## scandium chromium telluride (ScCr2Te4) (space group C2/m), (001) surface, 18.4 Å film
rev-vdW-DF2 results
remark: doubtful: it includes the strain energy of another functional's geometry
surface energy: 1.0 J m⁻²

## SrH2PbO2Br2 (space group Cm)
MACE-MPA-0 (machine-learned potential) results
remark: without LO-TO splitting
highest Γ-point phonon frequency: 3672 cm⁻¹

## HfTeH2 (space group R3m), (11-20) surface, 5.3 Å film
LAK results
valence band maximum below the vacuum level: 5.1 eV

## LaCoGeN (space group P4/nmm), neutral oxygen interstitial, 32-atom cell
PBEsol results
DOS within ~0.4 eV of E_F: 0.423 states/eV per atom

## gold antimonide (Au5Sb3) (space group Pmm2), neutral antisite gold on the antimony sublattice (site 3 of 3), 32-atom cell
AM05 results
remark: doubtful
DOS within ~0.4 eV of E_F: 0.350 states/eV per atom

## intermetallic Ta3WMo2(110) surface (space group P4/mmm), 6.8 Å film
HSE06 results
DOS within ~0.2 eV of E_F: 0.811 states/eV per atom

## Au2Cu2SnSb (space group I4mm)
HSE06 results
theoretical band gap: 0.0 eV

## titanium manganese telluride (Ti2MnTe6) (space group C2/m), nanosheet, 2 layers
TM results
work function φ: 4.8 eV

## MoZnInF6 (space group P312), (11-20) surface, 5.5 Å film
LDA results
electron affinity χ: 3.5 eV

## Bi2SO6(001) surface (space group C2/c), 11.7 Å film
HISS results
theoretical band gap: 5.1 eV

## Pb8Sn4S9BrSe2 (space group Cm), far pair
rVV10 results
length of lattice vector a: 12.22 Å
b: 17.12 Å
c: 12.83 Å
minimum distance between the two bromine atoms: 7.405 Å

## Mg3Cd3Se4Te2 (space group P3m1), antimony at the tellurium position (next to 4 Cd), 1 in 8
HSE06 results
remark: doubtful
theoretical largest gap near E_F: 0.844 eV
total magnetization of the cell: 0.000 Bohr magnetons
largest atomic spin magnetic moment: 0.000 Bohr magnetons